Simulation summary

wurtzite AlN (P63mc), C on N's site next to Si on Al's site, charge +1, spin 1/2, about Cs symmetry, nucleus: Al with 4 N at 1.88 to 1.93 Å, 4.81 Å from the atom with the most spin; hybrid DFT (HSE06); aluminum-27 nuclear quadrupole coupling eQV_zz/h: 4.47 MHz; quadrupole asymmetry parameter: 0.13; integrated spin magnetization in the atom's Voronoi volume: 0.005 electrons; p-projected spin magnetization within the atom's PAW sphere: 0.003 electrons; d-projected spin magnetization within the atom's PAW sphere: 0.001 electrons
α-Al2O3, Ca_Al-Ca_Al, charge -1, spin 1/2, about C1 symmetry, nucleus: Al with 6 O at 1.84 to 1.99 Å, 1.85 Å from the atom with the most spin; DD-PBE0 on HSE06 geometries; aluminum-27 nuclear quadrupole coupling eQV_zz/h: 2.74 MHz; integrated spin magnetization in the atom's Voronoi volume: -0.002 electrons